Calculated properties

W(110) at a terrace loading of 3.5 O/nm², etch step *WO2 + *O → WO3(g) (the W is an adatom, and takes O from the terrace), 1.13 nm² cell / r²SCAN+rVV10 / W-O separation at the saddle point (bond formed in the reaction) 2.99 Å / W–O distance at the saddle point, shorter of two bonds broken by the reaction 1.96 Å / W-O interatomic distance at the saddle point, longer of two bonds the reaction breaks 2.67 Å / ω_imag at the TS, lower bound on its absolute value 197 cm⁻¹
alpha-Al2O3 [R-3c], Ag(Al), in its lowest form at each charge / HSE06 (remark: not checked against measurements) / relaxation volume (charge state -2, electron reservoir at the VBM) 15.2 Å^3 / relaxation volume ΔV_rel of the -2 charge state, Fermi energy at the conduction band edge -1.3 Å^3 / strain derivative of the defect formation energy, dE_f/dε, for biaxial tension in the (001) plane, q = -2, E_F at the VBM -615 meV/% / rate of change of formation energy with axial tensile strain, stress applied along [100] only, charge -2, electron chemical potential at the valence band maximum -216 meV/%
wurtzite-type GaN with magnesium substituted on 8.33% and zirconium on 8.33% of the cation sites, stress-free, one quasi-random Ga40Mg4Zr4N48 cell / r²SCAN+rVV10 (remark: not checked against measurements) / clamped static relative permittivity perpendicular to the c axis 10.15 / low-frequency dielectric constant for E ∥ c, clamped cell 12.31
AlH(CH3)2* → AlH(CH3)* + CH3* on acac-precovered, Al-terminated θ-CuAl2(001) (2.2 acac/nm²), 1.83 nm² cell, acac: acetylacetonate / rev-vdW-DF2 (remark: this method missed its lab check on clean surfaces' barriers; the layer has a lower arrangement that the search missed; the surface itself rearranges; counts from the reactant's rearranged layer; the clean surface's cell may differ in width) / transition-state energy relative to that on the clean surface, both referenced to the gas phase -0.03 eV
C [Fd-3m], Rh on C's site, in its lowest form at each charge / r2SCAN (remark: the spin is unsure) / (0/-) acceptor level above the valence band 3.76 eV / rate of change with pressure of E_T − E_V for the (0/-1) level 4 meV/GPa / pressure coefficient of the (0/-1) transition level relative to the conduction band, as depth below the CBM 1 meV/GPa
HfO2 with the monoclinic P21/c structure, Ca acceptors on 3.12% of the cation sublattice, O-site vacancies (1.56%) providing charge compensation, clamped to the polar phase's (001) plane at -3% biaxial strain, in its own lowest orientation, one quasi-random Hf31CaO63 cell / HSE06 on r²SCAN+rVV10 geometries (remark: not checked against measurements) / highest occupied state relative to that of the polar Pca2_1 film (anion alignment) -0.09 eV / ΔE_CBM vs polar Pca21 film (anion alignment) 0.07 eV
amorphous In-Ga oxide (In:Ga = 1:1), O atom (bonded to 3 In and 1 Ga at 1.85 to 2.28 Å), defect-free, quenched sample 4 / r2SCAN (remark: such values missed their lab check; a learned potential made the glass) / electric quadrupole coupling constant C_Q of the O-17 nucleus -2.02 MHz / quadrupolar asymmetry parameter η_Q 0.70
Ru at the Σ13 (510)[001] symmetric tilt grain boundary in bcc Mo, substituting for Mo, 3.95 solute atoms per nm² / LAK + Landauer transport (remark: the same calculation in r2SCAN missed its lab check on pure metals' clean boundaries; may not be converged) / excess specific resistance relative to the clean boundary 0.083 fΩ m² / area-specific resistance 0.708 fΩ m² / electron reflection coefficient R (mean) 45.8 % / area-normalised Landauer conductance, G/A 0.6470 ×10¹⁵ S/m²
silicon (100) surface, 2×1 dimer reconstruction, with one hydrogen atom on each dimer atom, reaction H2 → H* + H* (opening one of the surface's Si-Si bonds), 1.18 nm² cell / HSE06-D3(BJ)//r²SCAN+rVV10 (remark: not checked against measurements) / ΔE_r for forming the adsorbed products from the non-interacting reactants -0.23 eV
slab model of the monoclinic ZrO2 (100) surface (P21/c, free-standing, 6 cation layers), with 2 H2O taken up on each face per 28 Å² cell / r²SCAN+rVV10 (remark: not checked against measurements) / effective coordination number (ECoN) of cation layer 1, counted from the surface (average of the two surfaces) 6.6 / effective coordination number (ECoN) of cation layer 2, counted from the surface (average of the two surfaces) 6.7 / effective coordination number (ECoN) of cation layer 3, counted from the surface (average of the two surfaces) 6.7
neon–potassium neutral-atom pair in isolation, lowest electronic state found, classical scattering by the repulsive part of the potential, by centre-of-mass energy / scalar-relativistic Hartree-Fock (remark: not checked against measurements) / momentum transfer cross-section σ_mt at a collision energy of 100 eV 2.65 Å² / momentum transfer cross-section σ_mt at a collision energy of 300 eV 1.39 Å² / momentum transfer cross-section σ_mt at a collision energy of 1000 eV 0.645 Å² / momentum transfer cross-section σ_mt at a collision energy of 3000 eV 0.258 Å²
I⁺ formation from SrI⁺ by Sr loss in the gas phase / ωB97M-V//ωB97X-D3(BJ) (remark: not checked against measurements) / energy of dissociation at 0 K 7.49 eV
grain boundary diffusion of Ag along the Σ5 (310)[001] symmetric tilt grain boundary in fcc Au / PBEsol (remark: the same calculation in r2SCAN missed its lab check; may depend on the cell's width) / activation energy for diffusion along [1-30] (including any defect formation energy) 0.91 eV / activation energy difference relative to bulk diffusion, along the easiest direction -0.48 eV / activation energy of the triple product sδD_gb minus that of bulk diffusion (easiest direction) -0.50 eV
carbon–selenium neutral-atom pair in isolation, lowest electronic state found, head-on collision, by centre-of-mass energy / scalar-relativistic LDA (remark: not checked against measurements) / closest-approach distance at 1 eV 1.245 Å / closest-approach distance at 3 eV 1.214 Å / closest-approach distance at 10 eV 1.132 Å / closest-approach distance at 30 eV 0.997 Å / closest-approach distance at 100 eV 0.782 Å / closest-approach distance at 300 eV 0.564 Å
polar Pca2₁ phase of Hf0.5Zr0.5O2 with 6.25 cat.% La and compensating vacancies on 1.56% of O sites, (001) film at -3% biaxial strain, one quasi-random Hf15Zr15La2O63 cell, single domain, axis 1 the long one and 3 along the polarization as counted from fluorite / LDA (remark: not checked against measurements) / piezoelectric stress constant e31 -0.24 C/m² / piezoelectric stress constant e32 -1.61 C/m² / piezoelectric stress constant e15 0.13 C/m² / piezoelectric stress constant e24 0.84 C/m²
HfO2 (amorphous, 6.7 surface OH per nm²), C atom (bonded to H and 2 O) of intact adsorbed HCOOH, coverage 0.84 per nm² / r²SCAN on r²SCAN+rVV10 geometries (remark: one small patch, and a learned potential made the glass; at best metastable, as a reacted form is lower; less sure, as electrons probably drifted into a level that the hole pulls down) / C Bader charge (core-hole state, incl. hole charge) 0.47 e / change in adsorbate Bader electron population from the ground state to the core-hole state (overestimates electron transfer) 0.44
the gas-phase reaction SnMe3(OEt) → SnMe2(OEt) + Me / a collision-limit estimate on r²SCAN-D4//PBE0-D3(BJ) (remark: not checked against measurements) / upper bound on log10(k∞/s⁻¹) at 200 °C -10.0 / upper bound on log10(k∞/s⁻¹) at 300 °C -5.1 / upper bound on log10(k∞/s⁻¹) at 400 °C -1.6
amorphous InGaZnO4 of low density (5.53 g/cm³), O atom (neighbours Ga at 1.89 Å (which has 4 O), In at 2.10 Å (5 O), In at 2.11 Å (6 O)), defect-free, quenched sample 2, 1 eV broadening, energy scale calibrated to ZnO's measured peak / r²SCAN with half a core hole (remark: such values missed their lab check; a learned potential made the glass) / O K-edge XANES onset energy at σ = 0.25 Mb 531.76 eV / normalized first moment of the O K-edge XAS spectrum over 528–548 eV 538.58 eV / 1st peak energy in O K-XANES (of 4 peaks) 533.5 eV / photon energy of O K-edge absorption peak 2 of 4 536.7 eV / O K-edge XANES peak position (peak 3 of 4) 538.9 eV / 4th peak energy in O K-XANES (of 4 peaks) 546.9 eV
cubic SrTiO3 [Pm-3m], Mo(Sr) / DD-RSH-CAM (remark: this charge state isn't settled) / closest molybdenum–oxygen distance, charge state +4 1.67 Å / molybdenum displacement from the lattice site in the +4 charge state 0.78 Å / closest molybdenum–oxygen distance, charge state +2 1.94 Å / molybdenum displacement from the lattice site in the +2 charge state 0.93 Å
bare Ge(001) slab with the (2×1) reconstruction, band of the symmetric Si-H stretch of SiH2 bonded to Ge and Si (one mode per cell) at the reacting site after the step Si2H6(g) → Si2H5* + H* (at neighbouring atoms of two dimers in one row (bare Ge and bare Ge)), 2.6 nm² cell / rev-vdW-DF2 (remark: the product may have lower forms) / ω_harm 2110 cm⁻¹
(100) surface of Si0.5Ge0.5 in the 2×1 reconstruction with one F at each end of every dimer, etch step F2(g) → F (on a further Si) + F (on the site's own Si and its neighbour Ge), with the surface's Si-Ge parted (the first reaction of F2 near the Si-Si back bond of (*Ge)(*GeF)(*Si)SiF), at a site with one Si that starts bonded to F at 1.59, Si at 2.35, Ge at 2.39 and Ge at 2.47 Å, 1.22 nm² cell / HSE06-D3(BJ)//r²SCAN+rVV10 (remark: its k-points omit Γ, so the gap may be too wide; one random arrangement of the alloy) / theoretical gap between the highest occupied and lowest unoccupied levels of the thin slab before reaction, including surface states 1.82 eV / slab HOMO energy vs. vacuum before the reaction step -7.38 eV / slab conduction band minimum (CBM) including surface states, relative to vacuum, before reaction -5.55 eV / theoretical energy gap E_g of the thin slab with its surface states after reaction, before product desorption 1.61 eV
a-Ga-Zn-O (cation ratio Ga:Zn = 1:2), Zn atom (neighbours O at 1.88, 1.91 and 1.92 Å; nearest metal Zn at 2.79 Å; 2.1 Å from the defect) at an O vacancy (charge +1; the missing O was bonded to 1 Ga and 3 Zn; nearest metals Zn at 2.0 Å, Zn at 2.1 Å, Zn at 2.3 Å, Zn at 3.0 Å and Ga at 3.0 Å) / HSE06 on r²SCAN geometries (remark: not checked against measurements; a learned potential made the glass; the isotropic part lacks core polarization; this form is never the stable one in HSE06) / a_iso(⁶⁷Zn) 54.6 MHz / ⁶⁷Zn hyperfine principal value (smallest in magnitude) 44.6 MHz / ⁶⁷Zn HFC tensor principal value of intermediate magnitude 49.9 MHz / ⁶⁷Zn HFC tensor principal value of greatest magnitude 69.3 MHz
substitutional Si at the In site with added H near the interface between amorphous Al2O3 and bixbyite In2O3(001), 3.7 Å into the bixbyite In2O3 from interface 1 / HSE06 (remark: one site in one model; not checked against measurements) / binding energy (positive if bound) relative to interstitial H 7.3 Å into the bixbyite In2O3 (Fermi level at the VBM of bixbyite In2O3) 0.28 eV / binding energy (positive if bound) relative to interstitial H 7.3 Å into the bixbyite In2O3 (Fermi level at mid-gap of bixbyite In2O3) 0.28 eV / binding energy (positive if bound) relative to interstitial H 7.3 Å into the bixbyite In2O3 (Fermi level at the CBM of bixbyite In2O3) 0.28 eV
clean (0001) facet of Ru, full inhibitor layer of phenylphosphonic acid (bound by PhPO3H2 → PC6H6O3* + ½ H2), 1.57 nm² cell, 1.9 molecules per nm² / r²SCAN+rVV10 / E_vac − E_F 3.63 eV